Calculated properties

LAK on r2SCAN geometries run on amorphous oxide of Ga and Zn in the atomic ratio 1:1, O atom (bonded to 1 Ga and 2 Zn; 3.18 Å from the defect) at an O vacancy holding one H (charge -1; as H on metal; the missing O was bonded to 1 Ga and 2 Zn; nearest metals Ga at 1.7 Å, Zn at 2.0 Å, Zn at 2.3 Å, Zn at 2.8 Å and Ga at 3.6 Å) (remark: such values missed their lab check; a learned potential made the glass; it may ionize in a larger cell; metals trap two of the electrons) finished: electric quadrupole coupling constant C_Q of the O-17 nucleus = 4.57 MHz
HISS run on N_O in the vicinity of the SiO2/Si3N4 heterointerface, 0.3 Å from interface 2 in a-Si3N4, coordinated by 2 Si (remark: one site in one model; the same calculation in HSE06 missed its lab check) finished: defect effective U parameter centered on charge state 0 = 1.27 eV
harmonic transition-state theory on rev-vdW-DF2 run on elementary step CH3CH2I* → C2H5* + I* on C2H5-precovered Ru(0001) (4.9 C2H5/nm²), surface cell area 1.02 nm² (remark: this method missed its lab check on clean surfaces' barriers; the layer has a lower arrangement that the search missed; the program warned about an electronic state; the search may have missed a lower arrangement of the layer) finished: log10 of the forward rate constant in s⁻¹ at 200 °C = 8.7, log10 of the forward rate constant in s⁻¹ at 300 °C = 9.4, log10 of the forward rate constant in s⁻¹ at 400 °C = 9.9, log10 of the reverse rate constant in s⁻¹ at 300 °C, per site at unit coverages = -3.4
RPBE on r2SCAN+rVV10 geometries run on a shorted capacitor of wurtzite Ga0.67Sc0.33N (0001) between Rh(111) electrodes, 8 cation planes thick, ordered alloy with zigzag chains of the rarer cation, fcc Rh strained to fit the film, abrupt single-domain model (remark: the same calculation in r2SCAN+rVV10 missed its lab check; includes any change in the interface's bonding) finished: ΔΦ_B for electrons (P away from electrode − P toward electrode) = -0.28 eV
r2SCAN+rVV10 run on individual He atom on a defect-free, free-standing trigonal prismatic (1H) MoSe2 monolayer, physically adsorbed finished: distance from the centre plane of the sheet = 5.21 angstrom, net Bader charge of helium = 0.00 e, nearest-neighbor distance from guest He to sheet Se = 4.01 angstrom, max. atomic displacement (sheet) = 0.00 angstrom, magnetic moment from the integrated net spin density = 0.00 Bohr magnetons
G0W0@ωB97X-D3(BJ)//ωB97X-D3(BJ) run on gaseous Rh(MeCp)(cod), name: (1,5-cyclooctadiene)(methylcyclopentadienyl)rhodium (remark: not checked against measurements) finished: binding energy of occupied level 13 counted down from the HOMO, degenerate levels counted once = 12.8 eV, binding energy of occupied level 14 counted down from the HOMO, degenerate levels counted once = 13.3 eV, binding energy of occupied level 15 counted down from the HOMO, degenerate levels counted once = 13.7 eV, binding energy of occupied level 16 counted down from the HOMO, degenerate levels counted once = 14.3 eV, binding energy of occupied level 17 counted down from the HOMO, degenerate levels counted once = 14.5 eV, binding energy of occupied level 18 counted down from the HOMO, degenerate levels counted once = 15.1 eV
r2SCAN with HSE06 band edges run on Aurivillius-phase SrBi2Ta2O9 (Cmc2_1, no. 36), Pt(i) (remark: a lower state may be missing; spin-orbit coupling matters here, and is left out; less sure for a partly filled d or f shell; the host's gap is unsure) finished: transition level ε(+2/+4) measured from the VBM = 1.34 eV, transition level ε(+2/+4) measured down from the CBM = 2.42 eV
RPBE on rescaled rev-vdW-DF2 geometries run on Nb in place of one Pd atom 3.9 Å below the Pd(100) surface (remark: the same calculation in rev-vdW-DF2 missed its lab check on pure metals) finished: Nb_Pd defect formation energy with chemical potentials from solid Nb and solid Pd = -2.73 eV
PBE0-D3(BJ)/SMD//B3LYP-D4 run on cleavage of the Si–O bond by aqueous HF2⁻ in the SiF3-OSiH3 cluster model of SiO2, associative pathway, 6 additional explicit waters, etchant concentration 1 mol/L (remark: this method missed its lab check) finished: overall free-energy barrier ΔG‡ (25 °C, largest climb from the reactants or any earlier minimum) = 36.3 kJ mol⁻¹, log₁₀(k_TST/s⁻¹) per bond (25 °C, [etchant] = 1 M) = 6.4
PBEsol run on polar orthorhombic (Pca21) Hf0.5Zr0.5O2 with Y on 6.25% of the cation sites and H on 3.12% of the anion sites, zero stress, single Hf15Zr15Y2O62H2 SQS, single domain, axis 1 ∥ long axis, axis 3 ∥ P (fluorite reference) (remark: not checked against measurements) finished: e33 = -1.36 C/m², e31 = -1.33 C/m², e32 = -1.50 C/m², e15 = -0.18 C/m², e24 = 0.68 C/m²
RPBE//rev-vdW-DF2 run on reaction MoO2Br2* → MoOBr2* + O* on Si-terminated Mo3Si(110) precovered with 7.4 CH3 per nm², surface cell area 1.35 nm² (remark: the layer has a lower arrangement that the search missed; the layer rearranges into a higher form than its reference, and a lower one may exist) finished: saddle-point energy with respect to the gaseous reactant = 2.48 eV, transition-state destabilisation relative to the clean surface, both energies referenced to the gas (positive = less stable) = 3.10 eV
rev-vdW-DF2 run on Br-precovered Mo(110) (5.3 Br per nm²) with adsorbed CH3CH2I, surface cell area 1.12 nm² finished: d_min(I–Mo), adsorbate I to surface Mo = 2.83 angstrom, intra-adsorbate C–H bond length = 1.10 angstrom, intra-adsorbate C–C bond length = 1.51 angstrom, intra-adsorbate C–I bond length = 2.29 angstrom
PBEsol on HSE06 geometries run on 4H-SiC (P63mc), B on Si's site next to Be on Si's site, 4H polytype, charge 0, spin 1/2, on the hexagonal site of Si and the hexagonal site of Si, about C1 symmetry, nucleus: Si with 4 C at 1.86 to 1.90 Å, 1.86 Å from the atom with the most spin (remark: the cell is far too small for this state; the isotropic part lacks core polarization) finished: A_iso(²⁹Si) = 4.72 MHz, ²⁹Si anisotropic HFCC A_aniso (A∥ = A_iso + 2A_aniso) = -0.16 MHz
r2SCAN run on amorphous oxide of In and Ga in the atomic ratio 3:1, In atom (bonded to 5 O; 2.61 Å from the defect) at an O vacancy (charge +2; the missing O was bonded to 3 In and 1 Ga; nearest metals In at 2.0 Å, In at 2.0 Å, Ga at 2.2 Å, In at 2.6 Å and Ga at 3.7 Å) (remark: not checked against measurements; a learned potential made the glass; without the cell's charged background, about 0.2 eV higher per unit of positive charge; with the core hole its sign may differ) finished: ΔE_B(In 1s, initial state) with respect to the pristine-film In average = 0.24 eV, In 1s binding energy shift without final-state effects, relative to the same atom in the absence of the defect = 0.00 eV
r2SCAN ΔSCF on HSE06 geometries run on model 3 of the SiO2/Si(001) interface, Si atom (bonded to 2 O at 1.65 Å, 1 B at 1.98 Å and 1 Si at 2.41 Å; bonded to the added B; 0.5 Å into the amorphous SiO2 from the interface) at a Si dangling bond (backed by three Si, a centre of the Pb family) with B in place of the Si (charge 0; 1.2 Å into the Si from the interface) in a stack (remark: atoms' shifts narrowly missed their lab check; one small model of the interface; the frozen core made Si's shifts 12% too large in test molecules; includes this model's interface dipole) finished: binding-energy shift of the Si 2p photoemission line from its mean position in the defect-free Si interior = 1.77 eV
r2SCAN run on amorphous oxide with a metal composition of In:Ga:Zn = 10:1:1, In atom (bonded to 5 O; 3.25 Å from the defect) at interstitial H (charge +1; as a hydroxyl; nearest metals In at 2.5 Å, In at 2.6 Å, In at 2.6 Å, In at 2.7 Å and In at 3.2 Å) (remark: not checked against measurements; a learned potential made the glass; without the cell's charged background, about 0.2 eV higher per unit of positive charge; with the core hole its sign may differ) finished: ΔE_B(In 1s, initial state) with respect to the pristine-film In average = 0.30 eV, In 1s binding energy shift without final-state effects, relative to the same atom in the absence of the defect = 0.06 eV
r2SCAN run on RhSi (Pnma), I trapped at a vacancy of Si, I next to 6 Rh and 4 Si (remark: rough, from a coarse k-mesh) finished: relaxation volume = 12.6 Å³
PBEsol run on wurtzite AlN co-doped with 25% Mg and 25% Hf on the cation sublattice, with the dopants filling adjacent basal planes one after another, unstrained Al24Mg12Hf12N48 supercell (remark: the same calculation in r2SCAN+rVV10 missed its lab check) finished: high-frequency dielectric constant perpendicular to the c axis = 5.57, ε_∞ parallel to c = 5.64
r2SCAN + one-dimensional multiphonon theory with HSE06 coupling run on α-quartz GeO2 (P3121), interstitial H, net spin 1 μB at charge 0 and 0 μB at charge -1 (remark: one charge is never the lowest (negative U); one vibration describes it poorly; from an extrapolated curve; other routes probably dominate; depends on where the coupling is taken; such values missed their lab check badly, and real capture can be far faster) finished: hole capture cross-section σ_p at room temperature via direct multiphonon emission, defect charge q = -1 before capture = 3.3e-15 cm²
HSE06+D3(BJ) run on O vacancy near the interface of amorphous Al2O3 on one-layer MoS2, 4.8 Å from interface 2 in a-Al2O3, coordinated by 3 Al (remark: one site in one model; one charge is only metastable; a lower structure may be missing; this method missed its lab check; includes rebonding) finished: vertical +1→+2 CTL above the VBM of 1L MoS2 = 1.06 eV, structural relaxation energy after vertical charging, q = +1 to q = +2 = 1.99 eV, mass-weighted structural difference between the equilibrium geometries in charge states +2 and +1 = 4.4 amu^½ Å
rev-vdW-DF2//r2SCAN+rVV10 run on CuCl(110), reaction Cu* + Cl* + Hacac(g) → Cu(acac)* + HCl(g) at a top Cu atom (originally bonded to 3 Cl), 1.60 nm² surface cell (remark: not checked against measurements; the whole slab distorted, so it may not be the real surface) finished: reaction energy of the ligand's uptake = 0.75 eV
r2SCAN run on polar orthorhombic (Pca21) Hf0.5Zr0.5O2 with Ba on 6.25% of the cation sites and compensating vacancies on 3.12% of the O sites, (111) film at +2% biaxial strain, one quasi-random Hf15Zr15Ba2O62 cell, uniform polarization reversal with oxygen crossing the cation planes, through Pbcm (remark: not checked against measurements; the polar phase is strongly distorted) finished: ΔE_sw (switching barrier) = 147.6 meV per formula unit, energy offset of the reversed-polarization state from the starting state, without dopant migration = 7.7 meV per formula unit, switched charge density along c divided by two (P_s) = 72.7 μC/cm²
RPBE run on a single Os adatom on Ag(111) (remark: the same calculation in r2SCAN+rVV10 missed its lab check on metal adatoms) finished: E_ads (vs. isolated atom, negative = bound) = -2.142 eV
DD-r2SCAN run on baddeleyite (ZrO2), Sn(Zr), net magnetization 0 μB (q = 0), 1 μB (q = -1) (remark: one charge is never the lowest (negative U)) finished: acceptor ionization energy (-1/0) = 5.16 eV, transition level ε(-1/0) measured down from the CBM = 0.85 eV